LDA gives rhombohedral SnZnS$_2$ [R3m, rhombohedral] (-0.75% (0001) biaxial strain) a V/N of 22.4 Å³/atom.
HSE predicts that orthorhombic W$_2$Ta [Cmcm, orthorhombic] has a lowest optical-branch frequency at the BZ center (negative for an imaginary mode) of 125.1 cm⁻¹.
HSE gives triclinic ordered TiSnTe$_{1.5}$S$_{0.5}$Se$_2$ [P1, triclinic] a maximum first-shell bond length around sulfur of 2.428 Å.
r²SCAN predicts that tetragonal ordered Mg$_{0.2}$Cd$_{0.8}$O [I4/m, tetragonal] (-1% (100) biaxial strain) has an E$_{strained}$ − E$_{unstrained}$ of 1.777 meV atom⁻¹ and an average in-plane stress (σ$_{xx}$ + σ$_{yy}$)/2 (tensile > 0) of -2.343 GPa.
GGA-PBEsol predicts that hexagonal Ga$_2$C [P6$_3$/mmc, hexagonal] (lattice fixed to that of Al$_2$C) has a near-Fermi-level density of states (DOS, window half-width ≈ 0.2 eV) of 0.111 states/eV per atom.
PET-OMat-S (machine-learned potential) gives tetragonal ordered Sc$_2$HfAl$_{0.5}$In$_{0.5}$C [I4/mmm, tetragonal] a v$_t$ (polycrystal) of 3.804 km/s and a Debye temperature derived from elastic moduli of 473.1 K.
MS2 predicts that trigonal ordered Ga$_{0.25}$Al$_{0.75}$As$_{0.75}$Sb$_{0.25}$ [P3m1, trigonal] has an average electron effective mass of 0.12 m_e.
MACE-MPA-0 (machine-learned potential) predicts that tetragonal AgIn$_3$As$_2$S$_2$ [P$\bar{4}$m2, tetragonal] has a G$_H$ of 17.71 GPa, a VRH-averaged elastic modulus E of 47.73 GPa, a c$_{11}$ of 81.74 GPa, a c$_{12}$ of 30.37 GPa, a c$_{13}$ of 44.89 GPa and a c$_{33}$ of 65.46 GPa.
r²SCAN gives LaPdInGa2 [I-4m2] a calculated density of 7.890 g/cc, an average nearest-neighbor distance ⟨d$_{NN}$⟩ of 2.720 Å, a lattice parameter a of 4.343 Å, a cell parameter along the c axis of 11.15 Å and an avg. NN distance at the In site (4 neighbors) of 2.667 Å.
r²SCAN gives Sr2BeAs2 [Cmc21] an E$_f$ of -1.08 eV per atom.
GGA-PBEsol gives orthorhombic CaAlGaSe$_4$ [Ama2, orthorhombic] an E$_f$ of -1.09 eV per atom.
GGA-PBEsol predicts that hexagonal ditungsten nitride (W$_2$N) [P6$_3$/mmc, hexagonal] (+4.5% (10$\bar{1}$0) biaxial strain) has a lowest optical-branch frequency at the BZ center (negative for an imaginary mode) of 47.31 cm⁻¹.
r²SCAN gives trigonal Au$_2$TiF$_6$ [P$\bar{3}$1m, trigonal] (lattice fixed to that of Ag$_2$TiF$_6$) (remark: without LO-TO splitting) a maximum zone-center phonon frequency (no LO-TO splitting) of 609 cm⁻¹.
r²SCAN gives Ag2SbOF5 [Imm2] a lowest optical-branch frequency at the BZ center (negative for an imaginary mode) of -39.09 cm⁻¹, an average ε$_∞$ of 2.376 and an orientationally averaged refractive index in the long-wavelength limit of 1.542.
PET-OMAD-S (machine-learned potential) predicts that triclinic ordered Ba$_{1.5}$Sr$_{0.5}$N$_2$Cl [P1, triclinic] has a v$_t$ (polycrystal) of 2.132 km/s and a Debye temperature derived from elastic moduli of 252.6 K.
GGA-PBEsol predicts that HfZrRh2As2 [P-4m2] has a calculated minimum direct energy gap of 0.889 eV.